Simulation summary

[rev-vdW-DF2 on r²SCAN+rVV10 geometries] amorphous Si2N2O, reaction Si-O + H2S → Si-SH + H-O of one molecule with one Si-O bond, at one 1.63 Å bond picked for a low transition state and for a low product, with the attacked Si bonded to 3 O and 1 N, and the leaving O to 2 Si at an angle of 120° to the bond (remark: barely checked against measurements; a learned potential made the glass; probably about 0.2 eV too low, to judge by coupled cluster on molecules; the attacked bond doesn't fully break): transition-state energy (relative to the free gas and the empty glass) = 0.61 eV, activation barrier (from the molecule's lowest state beside the bond) = 0.56 eV
[r²SCAN+rVV10 with HSE06 band edges] AlGaSb2 (No. 115), Si_Al, alloy with ordered site occupancies (remark: this method missed its lab check): highest stable charge = 1 e, lowest stable charge = 0.00 e
[ωB97M-V//r²SCAN+rVV10] α-AlF3(01-12) with one added AlF3 unit, reaction Al* + CH3CN(g) → Al(CH3CN)* at the added Al atom (originally bonded to 5 F), 1.92 nm² cell (remark: not checked against measurements; a state may be metastable): reaction energy of the ligand's uptake = -0.76 eV
[PBEsol on HSE06 geometries] quartz (O2Si) (No. 154), Al_Si-Sn_Si associate, charge 0, spin 1/2, about C1 symmetry, nucleus: O with 1 Al at 1.82 Å and 1 Sn at 1.98 Å, with the most spin (remark: HSE06, which gave the structure, may spread the hole too far): isotropic ¹⁷O hyperfine coupling a = -16.0 MHz, axial ¹⁷O hyperfine coupling b (A∥ = a + 2b) = -75.9 MHz, quadrupole coupling eQVzz/h of ¹⁷O = -5.96 MHz, net spin on the atom (in its Voronoi cell) = 0.520 electrons
[harmonic transition-state theory on r²SCAN+rVV10//rev-vdW-DF2] reaction MoCp2Cl2* → MoCp2Cl* + Cl* on Mo(110) precovered with 6.8 Cl per nm², simulation cell of 1.75 nm² in the surface plane (remark: the same calculation in rev-vdW-DF2 missed its lab check on clean surfaces' barriers; an adsorbed state may be short-lived; no saddle, as the path falls straight to the products; may be too fast, as any rise to the separated fragments isn't counted): log10 of the forward rate constant in s⁻¹ (200 °C) = 9.5, log10 of the forward rate constant in s⁻¹ (300 °C) = 10.0, log10 of the forward rate constant in s⁻¹ (400 °C) = 10.3
[PBEsol on rescaled r²SCAN geometries] AlN2Ti (No. 141), B_i, in 1 bar B2H6 + 1 bar H2, provided no compound precipitates (remark: not checked against measurements): log10 of the solubility in B atoms per host atom (100 °C) = -63.1, log10 of the solubility in B atoms per host atom (400 °C) = -32.7, log10 of the solubility in B atoms per host atom (800 °C) = -18.5
[r²SCAN+rVV10] bare (0001)-oriented cobalt surface, C atom (in C5MoO5; bonded to O and Mo, and to 2 Co of the surface) of the adsorbed product of the step Mo(CO)6 → Mo(CO)5* + CO*, θ = 1.19 nm⁻² (remark: the product may have lower forms): bond length C-O = 1.21 Å, bond length C-Mo = 2.12 Å, shortest bond length C-Co (to the surface) = 1.97 Å, longest bond length C-Co (to the surface) = 2.29 Å, height above the adsorbate-free surface's top heavy atom = 1.8 Å
[harmonic transition-state theory on rev-vdW-DF2] reaction cyclo[C(CH3)(NCH3)N(CH3)SiH]* → SiHN(C(CH3)(NCH3))(CH3)* on Ni/Si-terminated NiSi(010) (axes b < a < c) (remark: this method missed its lab check on barriers): log10 of the forward rate constant in s⁻¹ (200 °C) = 11.6, log10 of the forward rate constant in s⁻¹ (300 °C) = 11.9, log10 of the forward rate constant in s⁻¹ (400 °C) = 12.0, log10 of the backward rate constant in s⁻¹ (300 °C) = 7.0
[HSE06 ΔSCF on r²SCAN geometries] amorphous phase of In-Ga-Zn-O with 4:1:1 cation stoichiometry, O atom (neighbours Ga at 1.83 Å (which has 4 O), Zn at 1.95 Å (4 O), In at 2.08 Å (6 O); 1.52 Å from the defect) at an O vacancy (charge +2; the missing O was bonded to 2 In and 1 Ga; nearest metals Ga at 2.2 Å, In at 2.3 Å, In at 2.4 Å, Zn at 3.0 Å and In at 3.0 Å) (remark: not checked against measurements; a learned potential made the glass; includes a lasting rearrangement of the glass; without the cell's charged background, about 0.2 eV higher per unit of positive charge): core-level O 1s binding-energy shift (relative to its element's mean in the defect-free film) = 0.47 eV
[GGA-PBEsol] migration of interstitial O along the Σ5 (210) symmetric tilt grain boundary about [001] in CsCl-structured RuAl (remark: not checked against measurements): migration barrier (along [001]) = 0.28 eV, migration barrier (along [1-20]) = 1.65 eV, migration barrier in the easiest direction minus the bulk's = -1.10 eV, migration barrier in the easiest direction minus the bulk's, plus the segregation energy = -1.96 eV
[r²SCAN on HSE06 geometries] zinc-blende GeSi, Sn_Ge-V_Si associate, an ordered alloy, charge +1, spin 1/2, about Cs symmetry, nucleus: Ge with 3 Si at 2.40 to 2.44 Å, 3.86 Å from the atom with the most spin, mean of 2 alike (remark: sensitive to the k-mesh; rough, as it's sensitive to the k-mesh; the isotropic part lacks core polarization): isotropic ⁷³Ge hyperfine coupling a = -20.3 MHz, axial ⁷³Ge hyperfine coupling b (A∥ = a + 2b) = -3.64 MHz
[ωB97X-D3(BJ)] intermediate of the gas-phase ligand exchange Ir(acac)(cod) + AlCl3 → Ir(cod)Cl + Al(acac)Cl2, singlet, with both the old and the new bonds; acac: acetylacetonate, cod: 1,5-cyclooctadiene: Al-O distance (bond that the reaction forms) = 1.88 Å, Al-O Mayer bond order (bond that the reaction forms) = 1.23
[RPBE] B diffusion along the Σ5 (210)[001] symmetric tilt grain boundary in fcc Cu (remark: the same calculation in r2SCAN missed its lab check): energy of the substitutional B above the most stable state of B there = 0.24 eV, energy of the interstitial B above the most stable state of B there = 0.00 eV
[r²SCAN+rVV10] isolated Co adatom on Ta(110) with 25% Zn in the top layer (remark: functionals disagree on its spin; the added element's arrangement is assumed): distance to the nearest Ta atom (at the easiest hop's saddle) = 2.40 Å, height above the clean surface's outermost atom (at the easiest hop's saddle) = 1.83 Å, Bader charge (at the easiest hop's saddle) = -0.41 e, magnitude of its Hirshfeld spin moment (at the easiest hop's saddle) = 1.83 μB
[HSE06 on r²SCAN geometries] Zn-doped GaAlAs2 (P-4m2, 6.25% of Ga sites substituted, 6.8×10²⁰ cm⁻³), ordered alloy, neutral dopants in a periodic supercell, undoped r2SCAN lattice parameters, without SOC (remark: not checked against measurements): Fermi level below the valence band edge (undoped host with as many holes in jellium) = 0.200 eV
[HSE06 on r²SCAN geometries] In-Ga-O in the amorphous phase (In:Ga at. ratio 1:1), O atom (bonded to 2 In and 1 Ga at 1.86 to 2.12 Å), defect-free, melt-quenched sample 8 (remark: such values missed their lab check; a learned potential made the glass): quadrupole coupling C_Q of ¹⁷O = 3.85 MHz
[ωB97X-D3(BJ)] transition state of the gas-phase protolysis WH2Cp2 + CH3CH2OH → WH2(CH3CH2O)Cp + CpH, reaction path with 2S+1 = 1: W-C distance (breaking bond) = 2.14 Å, W-C Mayer bond order (breaking bond) = 2.17, H-O distance (breaking bond) = 1.24 Å, H-O Mayer bond order (breaking bond) = 0.39, W-O distance (forming bond) = 2.10 Å, W-O Mayer bond order (forming bond) = 0.58
[RPBE//r²SCAN+rVV10] 5-fold site on the GaF3(01-12) surface, ligand transfer F* + AlCl(CH3)2 → Cl* + AlF(CH3)2, which hands Cl to a top Ga atom (originally bonded to 5 F; already with 2 Cl in place of as many F), lateral cell area of 2.01 nm² (remark: not checked against measurements; other bonds change too; the ligand ends on another atom): reaction energy (from the separated reactants to the separated products) = -0.45 eV
[r²SCAN ΔSCF on r²SCAN+rVV10 geometries] ZrO2(-111) (monoclinic, hydroxylated, bridging OH at 4.5 nm⁻²), C atom (in C3H9NOZr; bonded to 3 H and C) of the adsorbed product of the step (O)2Zr(NEtMe)2* + H2O → (O)2Zr(NEtMe)(OH)* + HNEtMe (earlier: Zr(NEtMe)4 binds at O-H and loses NEtMe as HNEtMe, then the grafted group loses NEtMe as HNEtMe to another O-H), θ = 0.75 nm⁻² (remark: not checked against measurements; the product may have lower forms): core-level C 1s binding-energy shift (relative to C bonded to 3 H and C in gaseous Zr(NEtMe)4) = -0.60 eV, initial-state part of the C 1s shift (relative to C bonded to 3 H and C in gaseous Zr(NEtMe)4) = 0.23 eV, final-state (screening) part of the C 1s shift (relative to C bonded to 3 H and C in gaseous Zr(NEtMe)4) = -0.83 eV
[r²SCAN] vacant O site with H introduced at the defect near the boundary between Si4O5N2 and (001)-oriented Si, in the silicon, 0.6 Å away from interface 2 (remark: one site in one model; a nearby site is lower; a lower state of another sort isn't counted; the same calculation in HSE06 missed its lab check): transition level above valence band of Si (+1/0) = 0.30 eV
[rev-vdW-DF2] reaction Al(C2H5)2(acac)* → Al(C2H5)(acac)* + C2H5* on Al-terminated NiAl(100), acac: acetylacetonate (remark: this method puts whole depositions too far uphill): reaction energy (each species adsorbed separately) = -0.74 eV
[r²SCAN ΔSCF on HSE06 geometries] amorphous In3GaZn2O8 with an amorphous HfO2 overlayer, Hf atom (bonded to 5 O at 1.93 to 2.13 Å; 2.1 Å from the defect's centre; 1.5 Å into the amorphous HfO2 from the interface) at an O vacancy (charge 0; 0.5 Å into the amorphous In3GaZn2O8 from the interface) in a stack (remark: atoms' shifts narrowly missed their lab check; one small model of the interface; the frozen core made Hf's shifts 21% too large in test molecules): core-level Hf 4f binding-energy shift (relative to the mean line inside the amorphous HfO2 without the defect) = -0.22 eV
[r²SCAN+rVV10] LiF(100), ligand transfer F* + AlH(CH3)2 → H* + AlF(CH3)2, which hands H to a top Li atom (originally bonded to 5 F), 1.18 nm² cell (remark: this method missed its lab check on barriers; no saddle was found; the ligand ends on another atom): activation barrier (from the adsorbed state) = 2.07 eV
[r²SCAN] amorphous Ga2O3 (a-Ga2O3), Ga atom (bonded to 5 O; to 4 O without the defect; 3.87 Å from the defect) at an O vacancy holding one H (charge +1; as H on metal; the missing O was bonded to 3 Ga; nearest metals Ga at 1.6 Å, Ga at 2.8 Å, Ga at 3.0 Å, Ga at 3.1 Å and Ga at 3.3 Å) (remark: such values missed their lab check; a learned potential made the glass): quadrupole coupling C_Q of ⁷¹Ga = 21.6 MHz, field-gradient asymmetry η = 0.75